Relaxed structures from a DFT study of the reaction O-SiMe3* + Zr(NMe2)4 → O-Zr(NMe2)3* + SiMe3(NMe2) (inhibitor's displacement; following O-H* + SiMe3(NMe2) → O-SiMe3* + HNMe2; the grafted Si is bonded to one O of the surface) on α-cristobalite SiO2(101) with 4.9 single silanols per nm²

They can include metastable forms and reference structures, such as a clean host or a free molecule. Learned potentials proposed many of the starting structures, and made any amorphous part.

A slab (C11H48N4O64Si33Zr), relaxed in r2SCAN+rVV10 with the first 40 atoms held:
161
Lattice="12.8567 0 0 -2.0524 12.6918 0 0 0 30" pbc="T T F"
H 7.08 2.814 6
H 3.353 5.987 6
H -0.375 9.16 6
H 8.755 12.333 6
H 1.73 0.184 6.474
H 10.859 3.357 6.474
H 7.132 6.53 6.474
H 3.405 9.703 6.474
O 5.86 1.102 7.332
O 2.133 4.275 7.332
O 11.262 7.448 7.332
O 7.535 10.621 7.332
Si 6.589 2.542 7.355
Si 2.862 5.715 7.355
Si -0.866 8.888 7.355
Si 8.264 12.061 7.355
Si 2.254 0.294 7.843
O 9.266 0.518 7.774
Si 11.383 3.467 7.843
O 5.539 3.691 7.774
Si 7.656 6.64 7.843
O 1.812 6.864 7.774
Si 3.929 9.813 7.843
O 10.942 10.037 7.774
O 0 2.816 7.898
O 9.129 5.989 7.898
O 5.402 9.162 7.898
O 1.675 12.335 7.898
Si 5.232 0.017 8.345
O 2.383 1.84 8.29
Si 1.505 3.19 8.345
O 11.512 5.013 8.29
Si 10.634 6.363 8.345
O 7.785 8.186 8.29
Si 6.907 9.536 8.345
O 4.058 11.358 8.29
O 7.806 2.577 8.414
O 4.078 5.75 8.414
O 0.351 8.923 8.414
O 9.48 12.096 8.414
Si 1.653 8.069 8.841
Si 9.107 1.726 8.862
O 10.418 2.668 8.86
Si 5.375 4.891 8.854
O 6.677 5.847 8.862
O 2.952 9.025 8.864
Si 10.772 11.234 8.855
O -0.776 12.186 8.868
O 5.215 0.642 9.841
O 1.559 3.792 9.832
O 10.725 6.985 9.828
O 6.929 10.17 9.827
O 5.145 4.328 10.349
O 1.473 7.489 10.339
O 10.515 10.653 10.343
O 8.93 1.234 10.392
O 9.192 5.288 11.119
Si 9.967 6.69 11.219
O 5.397 8.563 11.238
Si 4.56 0.435 11.306
O 0.108 2.129 11.307
Si 0.869 3.554 11.257
Si 6.254 9.941 11.27
O 1.65 11.748 11.276
O -0.157 4.789 11.489
O 8.972 7.932 11.479
O 5.296 11.189 11.612
O 3.585 1.679 11.67
Si 9.356 1.488 11.939
Si 5.664 4.556 11.87
Si 1.926 7.743 11.866
Si 10.982 10.806 11.884
O 7.119 3.925 12.067
O -0.391 10.196 12.053
O 10.816 0.84 12.219
O 5.77 6.135 12.214
O 3.374 7.122 12.187
O 2.01 9.306 12.243
O -1.785 12.363 12.306
O 5.726 0.382 12.42
Si 12.387 1.103 12.436
O 9.473 3.027 12.399
O 1.998 3.658 12.411
Si 8.63 4.442 12.429
O 11.099 6.678 12.411
Si 4.932 7.497 12.372
O 7.41 9.861 12.399
Si 1.129 10.662 12.356
Si -0.375 5.904 12.624
Si 8.713 8.95 12.707
Si 3.349 2.823 12.797
O 0.839 6.953 12.786
Si 5.044 12.291 12.777
O 8.292 0.684 12.857
O 4.607 3.827 12.863
O 9.977 9.968 12.85
O 8.784 5.328 13.723
O 5.17 8.161 13.847
O 1.29 11.307 13.812
O -0.074 1.726 13.888
H 8.483 7.061 13.886
O 8.407 8.051 14.028
H 0.408 4.514 14.118
O -0.41 5.046 14.063
H 6.09 8.14 14.147
H 4.863 10.594 14.206
O 4.933 11.554 14.22
O 3.084 2.204 14.276
H 2.174 1.898 14.389
H 12.105 2.029 14.544
H 9.972 5.898 14.828
H 9.462 1.805 14.919
H -0.952 7.39 15.023
H 1.059 8.556 15.129
H 9.489 3.535 15.172
H 1.618 6.181 15.213
H -1.347 10.491 15.194
H 2.858 4.918 15.309
Si 1.068 11.011 15.421
H 10.418 8.211 15.516
H 2.675 9.122 15.534
H -1.09 12.21 15.455
C 9.725 2.574 15.653
N 10.393 6.105 15.768
C 11.104 7.397 15.761
C 1.613 9.257 15.758
C -0.755 11.215 15.762
C 2.055 5.423 15.863
N 11.136 2.492 16.033
H 11.186 0.378 16.051
H 3.864 0.565 16.093
H 3.148 12.111 16.116
Zr 11.866 4.41 16.255
N 1.053 4.474 16.318
H 8.54 6.942 16.348
C 2.091 12.236 16.363
H 9.062 2.442 16.521
C 11.438 1.232 16.693
H 2.385 2.869 16.674
H 8.714 5.213 16.68
H 2.523 5.942 16.712
C 9.236 6.17 16.683
H 11.537 7.58 16.749
H 1.452 8.972 16.802
H -0.995 11.088 16.821
H 12.5 1.163 16.928
C 1.637 3.475 17.199
H 1.97 12.114 17.443
H 10.866 1.126 17.625
H 0.867 2.804 17.594
H 9.581 6.394 17.691
H 2.127 3.947 18.063
N 11.606 4.677 18.279
H 9.894 3.456 18.392
H 0.403 5.939 18.556
C 10.531 4.07 19.034
C -0.428 5.516 19.125
H 9.888 4.822 19.517
H -1.004 6.349 19.557
H 10.921 3.421 19.832
H -0.008 4.948 19.968

A slab (C3H24O64Si33), relaxed in r2SCAN+rVV10 with the first 40 atoms held:
124
Lattice="12.8567 0 0 -2.0524 12.6918 0 0 0 30" pbc="T T F"
H 7.08 2.814 6
H 3.353 5.987 6
H -0.375 9.16 6
H 8.755 12.333 6
H 1.73 0.184 6.474
H 10.859 3.357 6.474
H 7.132 6.53 6.474
H 3.405 9.703 6.474
O 5.86 1.102 7.332
O 2.133 4.275 7.332
O 11.262 7.448 7.332
O 7.535 10.621 7.332
Si 6.589 2.542 7.355
Si 2.862 5.715 7.355
Si -0.866 8.888 7.355
Si 8.264 12.061 7.355
Si 2.254 0.294 7.843
O 9.266 0.518 7.774
Si 11.383 3.467 7.843
O 5.539 3.691 7.774
Si 7.656 6.64 7.843
O 1.812 6.864 7.774
Si 3.929 9.813 7.843
O 10.942 10.037 7.774
O 0 2.816 7.898
O 9.129 5.989 7.898
O 5.402 9.162 7.898
O 1.675 12.335 7.898
Si 5.232 0.017 8.345
O 2.383 1.84 8.29
Si 1.505 3.19 8.345
O 11.512 5.013 8.29
Si 10.634 6.363 8.345
O 7.785 8.186 8.29
Si 6.907 9.536 8.345
O 4.058 11.358 8.29
O 7.806 2.577 8.414
O 4.078 5.75 8.414
O 0.351 8.923 8.414
O 9.48 12.096 8.414
Si 10.775 11.238 8.848
Si 9.108 1.72 8.853
O 10.408 2.677 8.863
Si 5.378 4.893 8.855
O 6.68 5.848 8.863
Si 1.649 8.066 8.854
O 2.953 9.019 8.865
O -0.774 12.187 8.866
O 5.253 0.618 9.844
O 1.532 3.832 9.823
O 10.669 7.011 9.82
O 6.926 10.177 9.824
O 10.523 10.664 10.334
O 8.941 1.151 10.354
O 5.193 4.329 10.359
O 1.45 7.5 10.356
O 0.133 2.122 11.239
O 9.211 5.335 11.212
O 5.471 8.518 11.24
Si 4.62 0.388 11.31
Si 0.877 3.56 11.267
Si 9.995 6.751 11.255
Si 6.263 9.933 11.27
O 1.757 11.679 11.329
O 3.615 1.615 11.631
O -0.167 4.743 11.612
O 8.972 7.948 11.597
O 5.255 11.143 11.619
Si 9.424 1.37 11.886
Si 5.677 4.54 11.892
Si 1.924 7.684 11.893
Si 11.047 10.831 11.853
O -0.344 10.176 11.982
O 10.896 0.758 12.138
O 7.15 3.931 12.131
O 3.403 7.082 12.114
O 9.54 2.937 12.259
O 5.787 6.106 12.275
O 2.02 9.237 12.327
O -1.656 12.385 12.269
O 5.782 0.405 12.433
Si 12.452 1.092 12.378
O 2.043 3.604 12.387
Si 8.698 4.308 12.363
O 11.155 6.756 12.384
Si 4.942 7.478 12.371
O 7.43 9.933 12.389
Si 1.161 10.608 12.388
Si -0.392 5.879 12.745
Si 8.741 9.063 12.75
O 8.368 0.605 12.832
Si 3.368 2.752 12.756
O 4.632 3.754 12.847
O 0.888 6.864 12.832
O 10.018 10.056 12.834
Si 5.077 12.26 12.786
O -0.159 1.773 13.84
O 8.922 5.015 13.817
O 5.111 8.174 13.836
O 1.236 11.255 13.862
H 0.76 1.771 14.147
O 3.001 2.054 14.184
H 9.823 4.964 14.166
O -0.751 5.176 14.171
H 6.009 8.203 14.193
O 8.41 8.335 14.166
O 4.956 11.562 14.238
H -0.373 4.307 14.345
H 8.721 7.43 14.282
H 4.751 10.622 14.266
H 3.454 1.235 14.406
H -0.092 8.55 14.68
H -1.316 9.787 14.976
H 2.945 9.168 15.343
C -0.37 9.378 15.337
Si 0.974 10.663 15.406
C 2.561 9.927 16.031
H -0.441 12.6 16.028
H 3.329 10.693 16.158
H -0.545 8.96 16.331
C 0.455 12.123 16.435
H 3.295 0.185 16.509
H 2.408 9.443 16.998
H 0.221 11.806 17.455

A slab (C6H33N3O64Si32Zr), relaxed in r2SCAN+rVV10 with the first 40 atoms held:
139
Lattice="12.8567 0 0 -2.0524 12.6918 0 0 0 30" pbc="T T F"
H 7.08 2.814 6
H 3.353 5.987 6
H -0.375 9.16 6
H 8.755 12.333 6
H 1.73 0.184 6.474
H 10.859 3.357 6.474
H 7.132 6.53 6.474
H 3.405 9.703 6.474
O 5.86 1.102 7.332
O 2.133 4.275 7.332
O 11.262 7.448 7.332
O 7.535 10.621 7.332
Si 6.589 2.542 7.355
Si 2.862 5.715 7.355
Si -0.866 8.888 7.355
Si 8.264 12.061 7.355
Si 2.254 0.294 7.843
O 9.266 0.518 7.774
Si 11.383 3.467 7.843
O 5.539 3.691 7.774
Si 7.656 6.64 7.843
O 1.812 6.864 7.774
Si 3.929 9.813 7.843
O 10.942 10.037 7.774
O 0 2.816 7.898
O 9.129 5.989 7.898
O 5.402 9.162 7.898
O 1.675 12.335 7.898
Si 5.232 0.017 8.345
O 2.383 1.84 8.29
Si 1.505 3.19 8.345
O 11.512 5.013 8.29
Si 10.634 6.363 8.345
O 7.785 8.186 8.29
Si 6.907 9.536 8.345
O 4.058 11.358 8.29
O 7.806 2.577 8.414
O 4.078 5.75 8.414
O 0.351 8.923 8.414
O 9.48 12.096 8.414
Si 9.107 1.719 8.853
O 10.407 2.677 8.865
Si 5.378 4.892 8.853
O 6.68 5.849 8.863
Si 1.651 8.063 8.852
O 2.952 9.021 8.863
Si 10.779 11.238 8.853
O -0.776 12.193 8.864
O 5.229 0.683 9.815
O 1.525 3.829 9.824
O 10.659 7.002 9.825
O 6.913 10.187 9.825
O 1.472 7.46 10.34
O 10.566 10.662 10.347
O 8.937 1.144 10.357
O 5.198 4.318 10.352
O 9.202 5.338 11.241
O 5.481 8.508 11.237
O 1.73 11.706 11.206
Si 4.55 0.437 11.258
O 0.078 2.163 11.252
Si 0.86 3.584 11.268
Si 9.989 6.754 11.265
Si 6.263 9.924 11.272
O 3.554 1.645 11.641
O -0.164 4.793 11.594
O 8.969 7.96 11.599
O 5.233 11.111 11.656
Si 9.412 1.357 11.892
Si 5.667 4.529 11.888
Si 1.941 7.698 11.873
Si 11.077 10.854 11.873
O 7.138 3.916 12.146
O 3.412 7.09 12.15
O -0.312 10.228 12.067
O 10.878 0.752 12.171
O 2.063 9.266 12.204
O 9.514 2.922 12.273
O 5.796 6.097 12.258
Si 1.23 10.65 12.346
O -1.663 12.418 12.26
O 5.751 0.46 12.351
Si 12.436 1.115 12.392
O 2.009 3.618 12.399
Si 8.683 4.3 12.38
O 11.145 6.774 12.397
Si 4.959 7.47 12.375
O 7.433 9.952 12.388
Si -0.382 5.918 12.741
Si 8.753 9.085 12.744
Si 5.005 12.295 12.728
O 8.346 0.569 12.829
Si 3.333 2.769 12.803
O 4.615 3.764 12.841
O 0.885 6.92 12.827
O 10.029 10.071 12.835
O 8.911 4.987 13.844
O 5.2 8.158 13.836
O 1.505 11.301 13.77
O -0.168 1.784 13.857
H 6.118 8.148 14.144
H 0.753 1.787 14.163
O 2.999 2.124 14.235
H 9.82 4.951 14.174
O -0.721 5.201 14.165
O 8.395 8.364 14.163
O 4.627 11.663 14.205
H -0.312 4.345 14.337
H 8.754 7.482 14.31
H 4.928 10.768 14.408
H 6.332 1.535 14.477
H 3.705 1.671 14.825
H -0.317 12.565 15.169
H 5.758 2.9 15.413
C 5.998 1.83 15.469
Zr 2.398 11.677 15.526
H 3.561 8.175 15.793
H 1.954 8.914 15.767
N 4.825 1.066 15.896
H -1.29 11.36 16.02
C -0.496 12.11 16.147
H 6.839 1.718 16.165
C 2.9 8.873 16.321
N 3.489 10.199 16.423
H 5.489 9.538 16.635
N 0.72 11.512 16.668
H 1.168 0.202 16.815
H 4.044 2.727 16.957
C 4.306 1.673 17.128
C 4.753 10.2 17.12
H 5.177 11.207 17.151
H 2.675 8.455 17.312
H 3.418 1.147 17.472
H 5.054 1.651 17.932
H -0.272 10.092 17.876
C 0.5 10.873 17.945
H 4.647 9.849 18.157
H 1.422 10.418 18.307
H 0.158 11.596 18.701
